Calculated properties

| Formula | System | Method | Remark | Result |
|---|---|---|---|---|
| hydrogenated amorphous SiCN with 21 atomic percent hydrogen (simulated as Si46N32C26H28) | reaction Si-C + H2 → Si-H + H-C of one molecule with one Si-C bond, one typical bond, r = 1.9 Å, θ(Si–C–X) = 87°/123°/136°, nearest neighbors of attacked Si: 3 N and 1 C, of leaving C: 1 H and 3 Si | rev-vdW-DF2 on r2SCAN+rVV10 geometries | the same calculation in r2SCAN+rVV10 missed its lab check on reaction energies; the glass is a bond-switching model; this glass's gap and easiest reactions may be those of defects | reaction energy relative to the gas-phase molecule and the pristine glass (negative = exothermic) 2.03 eV |
| the reaction CHC* → CH* + C* on Mo/Si-terminated tetragonal MoSi2(110) | - | RPBE//rev-vdW-DF2 | not checked against measurements | ΔE of reaction with adsorbates at infinite separation -0.81 eV |
| CHCCHCH2CHC* dissociation into CCHCH2CHC* and CH* on Pt(111) | - | RPBE//rev-vdW-DF2 | not checked against measurements | ΔE of reaction with adsorbates at infinite separation -0.79 eV |
| CH3CH2OH(ads) → CH3CHOH(ads) + H(ads) on Ru(0001) at a CH3 precoverage of 5.9 nm⁻² | simulation cell of 1.02 nm² in the surface plane | r2SCAN+rVV10//rev-vdW-DF2 | not checked against measurements | ΔE of reaction with adsorbates at infinite separation -0.08 eV |